Calculated properties

At the r²SCAN level, zirconium at the [1-10] tilt Σ11 (113) symmetric coincidence-site-lattice grain boundary in FCC Cu (substituting on the most compressed Cu site, one solute atom per 0.85 nm²) (remark: this method missed its lab check) shows an E_seg vs. substitutional solute in bulk Cu (E_seg < 0: segregation favored) of -0.01 eV.